Calculated properties

ordered TaW0.2Mo0.8 (space group P4/mmm) by SevenNet-l3i5 (machine-learned potential) => lowest ω_opt(Γ) (< 0 if imaginary) 42.24 cm⁻¹
LaRh2NiGa4 (space group R-3m) by DFT-PBEsol => lowest ω_opt(Γ) (< 0 if imaginary) 77.32 cm⁻¹
Hf2ZrC2N (space group P-3m1) by PET-OMat-S (machine-learned potential) => lowest ω_opt(Γ) (< 0 if imaginary) 94.78 cm⁻¹
LiTiFePt (space group F-43m) by DFT-PBEsol => lowest ω_opt(Γ) (< 0 if imaginary) 165.1 cm⁻¹
Sc5IrNi4 (space group P4/mmm) by DFT-PBEsol => lowest ω_opt(Γ) (< 0 if imaginary) 54.59 cm⁻¹
Hf4TiZn5 (space group P4/mmm) by PET-OMAD-S (machine-learned potential) => lowest ω_opt(Γ) (< 0 if imaginary) 52.33 cm⁻¹
MgY2Sc (space group P4/mmm) by optPBE-vdW => lowest ω_opt(Γ) (< 0 if imaginary) 84.30 cm⁻¹
CrNi5 (space group P4/mmm) by SevenNet-l3i5 (machine-learned potential) => lowest ω_opt(Γ) (< 0 if imaginary) 98.85 cm⁻¹
Sr2CuSi (space group R3m) by DFT-PBEsol => lowest ω_opt(Γ) (< 0 if imaginary) 74.90 cm⁻¹
CsRbTe3 (space group Cmc2_1) by DFT-PBEsol => lowest ω_opt(Γ) (< 0 if imaginary) 34.84 cm⁻¹
TaTi2Sn2Se10 (space group C2/m) by rVV10 => lowest ω_opt(Γ) (< 0 if imaginary) -61.18 cm⁻¹
Hf2NbSnS8 (space group P2/m) by rVV10 => lowest ω_opt(Γ) (< 0 if imaginary) 37.51 cm⁻¹
MgSc5N6 (space group C2/m) by PET-OMAD-S (machine-learned potential) => lowest ω_opt(Γ) (< 0 if imaginary) 192.8 cm⁻¹
ordered Mg0.5Cd0.25Zn0.25Se (space group I-42m) by MACE-MPA-0 (machine-learned potential) => lowest ω_opt(Γ) (< 0 if imaginary) 56.47 cm⁻¹
ordered Sr0.8Ca0.2Te (space group I4/mmm) by MACE-MPA-0 (machine-learned potential) => lowest ω_opt(Γ) (< 0 if imaginary) 33.23 cm⁻¹
Ti2MoAu (space group Fm-3m) by EAM (force field) => lowest ω_opt(Γ) (< 0 if imaginary) 128.8 cm⁻¹
CoPt2Cu (space group I4/mmm) by EAM (force field) => lowest ω_opt(Γ) (< 0 if imaginary) 96.51 cm⁻¹
BaCu2Si (space group Pmmn) by DFT-PBEsol => lowest ω_opt(Γ) (< 0 if imaginary) 51.31 cm⁻¹
Hf2Zr2NbN5 (space group Imm2) by DFT-PBEsol => lowest ω_opt(Γ) (< 0 if imaginary) 118.7 cm⁻¹
Ba2AuN2 (space group C2/c) by PET-OMat-S (machine-learned potential) => lowest ω_opt(Γ) (< 0 if imaginary) 36.75 cm⁻¹
CsInBr2 (space group C2/c) by PET-OMAD-S (machine-learned potential) => lowest ω_opt(Γ) (< 0 if imaginary) 24.99 cm⁻¹
Sc3MnC3 (space group Cmcm) by DFT-PBEsol => lowest ω_opt(Γ) (< 0 if imaginary) 149.7 cm⁻¹
CsAu2P (space group Cmcm) by MACE-MPA-0 (machine-learned potential) => lowest ω_opt(Γ) (< 0 if imaginary) 26.46 cm⁻¹
YSc5S6 (space group C2/m) by PET-MAD-S 1.6 (machine-learned potential) => lowest ω_opt(Γ) (< 0 if imaginary) 113.0 cm⁻¹